DFT results

| Crystal | Space group | System | Theory | Remark | Result |
|---|---|---|---|---|---|
| AlH3(N(CH3)3) adsorbed on Al/Ir-terminated IrAl(110) precovered with 3.9 Al per nm² | - | A = 1.02 nm² | optB88-vdW//rev-vdW-DF2 | the same calculation in rev-vdW-DF2 missed its lab check on clean surfaces; the surface itself rearranges | adsorption energy, with more negative values meaning stronger binding -1.96 eV |
| Ru in place of Ti at the coincidence-lattice heterointerface of C54 TiSi₂(001) and Si-terminated 3C-SiC(111) | - | substituting for Ti 3.4 Å from the interface plane, 1 solute per 0.59 nm², 3:7 surface-cell match, 10.7° rotation, SiC strained 1.6% and 1%, a < b < c setting | r2SCAN meta-GGA | not checked against measurements; an idealized interface, with no sites tried inside the SiC | bulk-to-segregation-site energy difference for the solute, substitutional in bulk TiSi₂ as reference (negative = exothermic segregation) -0.51 eV |
| vacancy on the P site near the interface of Al₂O₃ and In-terminated InP (001) | - | distance into InP from interface 1 of 2.0 Å, interface 1 being the upper (001) face of InP with cation termination, against Al₂O₃, neighbours 4 In | TASK | one site in one model; a metastable level in HSE06; the same calculation in HSE06 missed its lab check | defect transition level (+3/+2) above E_V of InP 0.13 eV |
| titanium disilicide (TiSi₂) | No. 63 | P bound to the Si vacancy, minimum-energy site among the crystallographically distinct Si positions | r2SCAN meta-GGA | not checked against measurements; the lowest interstitial has a host atom off its site, which may take a high barrier to reach; in the undisturbed crystal it would dissolve less, bind to vacancies more strongly and perhaps move faster | log10 of the vacancy-to-host-atom ratio at which half of the phosphorus is trapped at 100 °C -70.5; log10 of the vacancy-to-host-atom ratio at which half of the phosphorus is trapped at 400 °C -39.0; log10 of the vacancy-to-host-atom ratio at which half of the phosphorus is trapped at 800 °C -24.4 |
| 4H-carborundum | No. 186 | Si-site Rh, 4H polytype, charge +1, on the Si site with 4 C at 1.89 to 1.90 Å, atom: C with 3 Si at 1.90 Å and 1 Rh at 1.97 Å, 2.0 Å from the defect | PBEsol ΔSCF on r2SCAN geometries | such values missed their lab check | C 1s binding energy shift with respect to the corresponding site in the pristine bulk 0.89 eV; C 1s binding energy minus its site-averaged value in the defect-free lattice 0.91 eV |
| cubic yttrium sesquioxide | No. 206 | missing Y atom, Y site type: 6 × O at mean 2.28 Å, spin polarization 1 μB at q = 0 and 0 μB at q = -1 | r2SCAN meta-GGA | one charge is never the lowest (negative U); the host also self-traps holes; such barriers missed their lab check, and real ones can be far lower | Marcus barrier height for hole trapping at the defect with charge -1 0.00 eV |
| GeS₂ glass | - | reaction S-S + NH3 → S-NH2 + H-S of one molecule with one S-S bond, lowest identified by screening such bonds | PBE0-D3(BJ) on r2SCAN+rVV10 geometries | barely checked against measurements; a learned potential made the glass; probably about 0.2 eV too low, to judge by coupled cluster on molecules | ΔE‡ (relative to the separated gas molecule and glass) 0.46 eV |
| a single Al adatom at an A step (with a square microfacet), with Sb in every second site of its edge, of Al(111) | - | - | DFT (PBEsol) | the same calculation in r2SCAN+rVV10 missed its lab check on metal adatoms; the adatom is metastable, as it's lower once it enters or rearranges the surface; the added element's arrangement is assumed | adsorption energy at the step foot, relative to the free atom (negative = bound) -3.434 eV |